Computed values

When an Ar interstitial in RuSi [Pm-3m, no. 221] (ground-state site, kick-out geometry with Ar on the Si site, Ar neighbors: 8 Ru and 7 Si, matrix Si shifted off-lattice) is calculated with r2SCAN, the partial charge on argon from Bader analysis is -0.18 e and the volume of the Ar atom's Bader basin is 12.9 Å³.

We ran r2SCAN on an Ar interstitial in MoN [Pnma, no. 62] (ground-state site, kick-out geometry with Ar on the N site, Ar neighbors: 6 Mo and 9 N, matrix N shifted off-lattice) and found that its partial charge on argon from Bader analysis is -0.28 e and its volume of the Ar atom's Bader basin is 12.8 Å³.

When one Ar atom in phosphosilicate glass with one P to eight Si (modelled as Si32P4O74) (at one cell's bottleneck, in a ring of 9 Si, 1 P and 10 O atoms, centred 1.56 Å from the nearest atom of the undisturbed glass, closest contact Ar to O 2.63 Å, at the transition state) is calculated with r2SCAN+rVV10 (remark: the glass is a bond-switching model), the Bader atomic charge Q(Ar) is -0.01 e, the maximum host-atom displacement is 1.23 angstrom and the strain energy stored in the glass is 1.02 eV.

We ran r2SCAN on Ar migration by the interstitial mechanism in Ru2Al3 [I4/mmm] (at the highest saddle for diffusion in three dimensions, Ar next to 4 Al and 2 Ru) and found that its partial charge on argon from Bader analysis is -0.66 e and its volume of the Ar atom's Bader basin is 14.0 Å³.

When Ar diffusing interstitially in AlCTi2 [P6_3/mmc, no. 194] (on the way Ar takes a site of Al and pushes that atom out, at the highest saddle for diffusion in three dimensions, Ar next to 3 Ti and 1 C and 3 Al, host C displaced off the lattice sites) is calculated with r2SCAN, the partial charge on argon from Bader analysis is -0.53 e and the volume of the Ar atom's Bader basin is 15.5 Å³.

We ran r2SCAN on Ar migration by the interstitial mechanism in TiAl [P4/mmm] (at the highest saddle for diffusion within the (001) plane, Ar next to 3 Al and 3 Ti, host Al displaced off the lattice sites) (remark: run without spin, though r2SCAN would give the crystal moments) and found that its partial charge on argon from Bader analysis is -0.64 e and its volume of the Ar atom's Bader basin is 16.1 Å³.